Calculated properties

Crystal, Symmetry, Theory, Result
Cs2Na3I5, C2/m, r²SCAN+rVV10, average QTAIM atomic volume of Cs 40.4 Å^3; average QTAIM atomic volume of Na 10.9 Å^3; average QTAIM atomic volume of I 59.8 Å^3
Cs2Rh3S4, Fmmm, r²SCAN+rVV10, average QTAIM atomic volume of Cs 34.6 Å^3; average QTAIM atomic volume of Rh 18.4 Å^3; average QTAIM atomic volume of S 25.4 Å^3